First-principles data

## GeY3Zn3 (#44)
DFT-r2SCAN results
germanium electric field gradient (Vzz): -4.43 ×10²¹ V/m²
ηQ(Ge): 0.25
Ge quadrupolar coupling magnitude: 21.0 MHz
highest ν_NQR(Ge): 3.48 MHz

## Ca6NpO8 (Fm-3m)
r²SCAN+U results
calcium electric field gradient (Vzz): 0.97 ×10²¹ V/m²
ηQ(Ca): 0.75
Ca quadrupolar coupling magnitude: 0.958 MHz
highest ν_NQR(Ca): 0.193 MHz
neptunium electric field gradient (Vzz): 0.00 ×10²¹ V/m²

## V6MoIr (Amm2)
DFT-r2SCAN results
molybdenum electric field gradient (Vzz): -3.34 ×10²¹ V/m²
ηQ(Mo): 0.19
Mo quadrupolar coupling magnitude: 1.78 MHz
highest ν_NQR(Mo): 0.530 MHz

## CoOs(NH3)6(SCN)6 (#2)
r²SCAN+rVV10 results
cobalt electric field gradient (Vzz): 0.88 ×10²¹ V/m²
ηQ(Co): 0.47
Co quadrupolar coupling magnitude: 8.98 MHz
highest ν_NQR(Co): 1.88 MHz

## AgO5SeTa (#57)
DFT-r2SCAN results
selenium electric field gradient (Vzz): -34.9 ×10²¹ V/m²
ηQ(Se): 0.14

## Pd5Ti (#65)
DFT-r2SCAN results
titanium electric field gradient (Vzz): 0.72 ×10²¹ V/m²
ηQ(Ti): 0.98
Ti quadrupolar coupling magnitude: 4.28 MHz
highest ν_NQR(Ti): 0.822 MHz

## Cl6CrSrTl2 (#2)
r²SCAN+U+rVV10 results
chromium electric field gradient (Vzz): -6.94 ×10²¹ V/m²
ηQ(Cr): 0.03
Cr quadrupolar coupling magnitude: 25.2 MHz
highest ν_NQR(Cr): 12.6 MHz

## GeMnV (#62)
DFT-r2SCAN results
vanadium electric field gradient (Vzz): -1.31 ×10²¹ V/m²
ηQ(V): 0.82
V quadrupolar coupling magnitude: 1.65 MHz
highest ν_NQR(V): 0.328 MHz
manganese electric field gradient (Vzz): 1.95 ×10²¹ V/m²
ηQ(Mn): 0.33

## AlLa6Te5 (#12)
r²SCAN+rVV10 results
aluminum electric field gradient (Vzz): 0.14 ×10²¹ V/m²
ηQ(Al): 0.58
Al quadrupolar coupling magnitude: 0.502 MHz
highest ν_NQR(Al): 0.142 MHz

## Ag3Ca2Y (#123)
DFT-r2SCAN results
calcium electric field gradient (Vzz): -0.55 ×10²¹ V/m²
ηQ(Ca): 0.00
Ca quadrupolar coupling magnitude: 0.542 MHz
highest ν_NQR(Ca): 0.116 MHz
yttrium electric field gradient (Vzz): 1.61 ×10²¹ V/m²
ηQ(Y): 0.00

## ordered Cs0.4K0.6H (#12)
r²SCAN+rVV10 results
cesium electric field gradient (Vzz): -1.99 ×10²¹ V/m²
ηQ(Cs): 0.04
Cs quadrupolar coupling magnitude: 0.165 MHz
highest ν_NQR(Cs): 0.035 MHz

## As4Fe3Ni (#6)
DFT-r2SCAN results
nickel electric field gradient (Vzz): 1.24 ×10²¹ V/m²
ηQ(Ni): 0.77
Ni quadrupolar coupling magnitude: 4.86 MHz
highest ν_NQR(Ni): 2.66 MHz

## MoNb3V8 (#156)
DFT-r2SCAN results
molybdenum electric field gradient (Vzz): 1.23 ×10²¹ V/m²
ηQ(Mo): 0.00
Mo quadrupolar coupling magnitude: 0.653 MHz
highest ν_NQR(Mo): 0.196 MHz

## Sr2FeNbO6 (P21/c)
r²SCAN+U results
strontium electric field gradient (Vzz): -2.80 ×10²¹ V/m²
ηQ(Sr): 0.21
Sr quadrupolar coupling magnitude: 20.7 MHz
highest ν_NQR(Sr): 3.43 MHz
iron electric field gradient (Vzz): 0.30 ×10²¹ V/m²
ηQ(Fe): 0.43

## CoNZr2 (#63)
DFT-r2SCAN results
cobalt electric field gradient (Vzz): -4.00 ×10²¹ V/m²
ηQ(Co): 0.58
Co quadrupolar coupling magnitude: 40.6 MHz
highest ν_NQR(Co): 8.39 MHz
nitrogen electric field gradient (Vzz): -1.85 ×10²¹ V/m²
ηQ(N): 0.03

## Ca3Rh4Sn13 (Pm-3n)
DFT-r2SCAN results
calcium electric field gradient (Vzz): 1.81 ×10²¹ V/m²
ηQ(Ca): 0.00
Ca quadrupolar coupling magnitude: 1.79 MHz
highest ν_NQR(Ca): 0.383 MHz
rhodium electric field gradient (Vzz): 1.73 ×10²¹ V/m²
ηQ(Rh): 0.00

## AuGa7La2 (#115)
DFT-r2SCAN results
lanthanum electric field gradient (Vzz): -3.17 ×10²¹ V/m²
ηQ(La): 0.74
La quadrupolar coupling magnitude: 15.8 MHz
highest ν_NQR(La): 3.19 MHz

## AgCl2F4Ir (#12)
DFT-r2SCAN results
fluorine electric field gradient (Vzz): 17.9 ×10²¹ V/m²
ηQ(F): 0.31

## CaLi2S4Si (#121)
DFT-r2SCAN results
lithium electric field gradient (Vzz): 0.20 ×10²¹ V/m²
ηQ(Li): 0.00
Li quadrupolar coupling magnitude: 0.193 MHz
highest ν_NQR(Li): 0.097 MHz
calcium electric field gradient (Vzz): -0.63 ×10²¹ V/m²
ηQ(Ca): 0.00

## RuIrO4 (Cmmm)
DFT-r2SCAN results
ruthenium electric field gradient (Vzz): 13.0 ×10²¹ V/m²
ηQ(Ru): 0.98
Ru quadrupolar coupling magnitude: 144 MHz
highest ν_NQR(Ru): 38.2 MHz

## Nb3O12RbTe2 (#57)
DFT-r2SCAN results
rubidium electric field gradient (Vzz): 2.70 ×10²¹ V/m²
ηQ(Rb): 0.67
Rb quadrupolar coupling magnitude: 8.71 MHz
highest ν_NQR(Rb): 4.68 MHz
tellurium electric field gradient (Vzz): -45.4 ×10²¹ V/m²
ηQ(Te): 0.10

## WOF4 (I4)
r²SCAN+rVV10 results
fluorine electric field gradient (Vzz): 7.07 ×10²¹ V/m²
ηQ(F): 0.23

## Ag2Au2Cu7 (#2)
DFT-r2SCAN results
silver electric field gradient (Vzz): 2.31 ×10²¹ V/m²
ηQ(Ag): 0.50

## BaCaPdZn (#160)
r²SCAN+rVV10 results
barium electric field gradient (Vzz): -6.45 ×10²¹ V/m²
ηQ(Ba): 0.00
Ba quadrupolar coupling magnitude: 36.8 MHz
highest ν_NQR(Ba): 18.4 MHz
calcium electric field gradient (Vzz): 0.52 ×10²¹ V/m²
ηQ(Ca): 0.00